- intermetallic TaCo$_3$, film with its surfaces parallel to the (0001) planes, approximately 10 Å thick, with Ag on the outermost Co sites: DFT (PBEsol) average nearest-neighbor distance 2.449 Å, vertical height h between the lowest and highest atoms 9.896 Å, d$_{NN}$ between a substituted site and the rest of the film 2.802 Å
- krutaite (CuSe$_2$), (001)-oriented surface, 6.0 Å thick: DFT-LDA average nearest-neighbor distance 2.399 Å, slab thickness d between the centres of the outermost atoms 4.377 Å, minimum atomic pair distance r$_{min}$ 2.391 Å
- molybdenum arsenide (MoAs), film with its surfaces parallel to the (001) planes, approximately 10 Å thick, with Nb on the outermost Mo sites: DFT (PBE) average nearest-neighbor distance 2.522 Å, vertical height h between the lowest and highest atoms 8.379 Å, d$_{NN}$ between a substituted site and the rest of the film 2.476 Å
- (11$\bar{2}$0) In$_3$P$_2$As surface (space group #156), 4.2 Å thick: DFT-LDA average nearest-neighbor distance 2.486 Å, slab thickness d between the centres of the outermost atoms 2.803 Å, minimum atomic pair distance r$_{min}$ 2.464 Å
- tin oxide (SnO$_2$), film with its surfaces parallel to the (010) planes, approximately 12 Å thick, with S on the outermost O sites: DFT (PBE) average nearest-neighbor distance 2.107 Å, vertical height h between the lowest and highest atoms 11.83 Å, d$_{NN}$ between a substituted site and the rest of the film 2.345 Å
- (110) chalcopyrite MgSiAs$_2$ surface, 8.4 Å thick: DFT (PBEsol) average nearest-neighbor distance 2.387 Å, slab thickness d between the centres of the outermost atoms 7.177 Å, minimum atomic pair distance r$_{min}$ 2.243 Å
- Pb3Sn2S4Se (space group R3m), (11-20) surface, 6.4 Å film: DFT (PBE) average nearest-neighbor distance 2.636 Å, slab thickness d between the centres of the outermost atoms 4.190 Å, minimum atomic pair distance r$_{min}$ 2.421 Å
- MgSiO3 (space group C2/m), (001) surface, 16.7 Å film: DFT (PBE) average nearest-neighbor distance 1.705 Å, slab thickness d between the centres of the outermost atoms 15.51 Å, minimum atomic pair distance r$_{min}$ 1.594 Å